Computed values

| compound | space group | case | method | remark | result | observed |
|---|---|---|---|---|---|---|
| tetragonal BCCuY | P4/nmm | - | optB88-vdW | - | electronic density of states near the Fermi level (within about 0.4 eV) 0.275 states/eV per atom | - |
| rhombohedral Ni₃S₂ | R32 | (0001) facet, d_slab = 9.3 Å | r2SCAN | - | surface formation energy 1.4 J/m² | - |
| cubic Fe₁₃Ge₃ | Pm3̄m | substitutional Cr impurity at the Fe site (site 4 of 4), 3.85% Cr doping | PBEsol | doubtful | electronic density of states near the Fermi level (within about 0.4 eV) 0.935 states/eV per atom; spin polarization around the Fermi energy 2.30 %; total magnetic moment per cell 44.38 μB; maximum local spin moment 2.449 μB | - |
| orthorhombic ordered Ga₀.₆₂₅Al₀.₃₇₅P | Pmm2 | neutral P vacancy defect (site 2 of 5), 32 atoms per supercell | WC | doubtful: the moment doesn't fit the electron count, so bands are partly filled on this k-mesh | total magnetic moment per cell 0.887 μB; maximum local spin moment 0.179 μB | - |
| NbRhPt3 | Cmcm | (001) surface, 7.7 Å film | r2SCAN | - | surface formation energy 2.5 J/m² | - |
| tetragonal CaNi₄Sn₆ | I4̄2m | (100) facet, d_slab = 10.1 Å | SOGGA | - | electronic density of states near the Fermi level (within about 0.2 eV) 0.593 states/eV per atom | - |
| La₂O₇Sn₂ pyrochlore | - | substitutional Si impurity at the Sn site, on 1 of 8 sublattice sites | GW (G₀W₀@r²SCAN) | - | calculated max. energy gap near EF 4.669 eV; calculated electronic gap between occupied and empty levels 4.669 eV | undoped La2O7Sn2 (cubic, Fd-3m): optical gap = 3.93 eV (hydrothermal powder, 13 nm crystallites, from absorption edge, UV-vis diffuse reflectance) |
| tetragonal Ge₃LaPt | I4mm | (100) facet, d_slab = 4.5 Å | r2SCAN | - | electronic density of states near the Fermi level (within about 0.2 eV) 0.431 states/eV per atom | - |
| BiGa₄In | - | film with its surfaces parallel to the (112̄0) planes, roughly 7 Å in thickness, outermost Ga sites occupied by Sn | HSE06 | - | calculated VBM–CBM gap 0.0 eV | - |
| tetragonal AgC₂Na | P4/mmm | (110) facet, d_slab = 13.1 Å | TASK | - | EA 2.8 eV | - |
| monoclinic Mo₂S₅Se₅W₃ | Cm | - | rVV10 | - | V/N 20 Å3/atom | - |
| YFeB | P4/nmm | (100) surface, 7.0 Å film | HSE06 | doubtful: it includes the strain energy of another functional's geometry | surface formation energy 1.9 J/m² | - |